Simulation summary

Formula & Symmetry & Case & Functional & Result \\
\hline
Cd₅Tl₂Se₈ & I4̄m2, tetragonal & - & r²SCAN+rVV10 & ρ_calc 6.13 g/cm³; signed distance to the hull of all other phases (positive above) 30 meV per atom; cohesive energy 2.75 eV/atom \\
Al₃Ge & Pm3̄m, cubic & - & phonons alone in r²SCAN, at 300 K & conduction-electron mean free path at 300 K calculated with r2SCAN plus any correction for spin-orbit interaction 8.6 nm; phonon contribution to the electrical resistivity at 300 K at the r2SCAN level, with any spin-orbit coupling (SOC) correction included 6.30 μΩ-cm \\
ZnCdTe₂ & I4̄2d, tetragonal & - & a thermal average over PBEsol's bands (fitted to HSE06's, with spin-orbit coupling) & hole conductivity effective mass (HSE06 bands) 0.527 m_0 \\
Sc2PtGe & Fm-3m & - & r²SCAN & ρ_calc 8.09 g/cm³; signed distance to the hull of all other phases (positive above) 167 meV per atom; cohesive energy 5.38 eV/atom; density of states at the Fermi level 0.48 per eV per atom \\
antiperovskite Mg₃AsN & - & - & HSE & atomic volume 14.9 A^3/atom \\
YZrFe4 & F-43m & - & r²SCAN & elastic shear modulus 70 GPa; Young modulus 174 GPa \\
Pd₇Te (331) surface & Fm3̄m, cubic & - & r²SCAN+rVV10 & surface formation energy 1.70 J m⁻² \\
orthorhombic palladium diselenide & - & - & r²SCAN+rVV10 & incompressibility 46 GPa \\
niobium oxide trifluoride & P2₁2₁2₁, orthorhombic & - & HSE & calculated E_g (direct) 5.42 eV \\
Cu₄Rh & I4/m, tetragonal & - & r²SCAN & elastic shear modulus 57 GPa; Young modulus 154 GPa \\
Ta4W3Ru & Im-3m & spin-orbit: if heavy & the Boltzmann equation for a metal (on r²SCAN's electron-phonon coupling, with PBEsol's spin-orbit correction) & phonon contribution to the electrical resistivity at 300 K at the r2SCAN level, with any spin-orbit coupling (SOC) correction included 6.30 μΩ-cm; e-ph-limited resistivity at 300 K, minimised over current direction 6.30 μΩ-cm; electrical resistivity anisotropy ratio (max/min) 1.00; conduction-electron mean free path at 300 K calculated with r2SCAN plus any correction for spin-orbit interaction 25.3 nm; r2SCAN Drude scattering time τ of electrons at 300 K, including any SOC correction 28.9 fs; r2SCAN square-wire resistivity ρ (w = 8 nm, T = 300 K, any SOC correction included) 25.9 μΩ-cm \\
NiSrGe₂ (111) surface & Cmcm, orthorhombic & spin-restricted & r²SCAN & surface formation energy 0.91 J m⁻² \\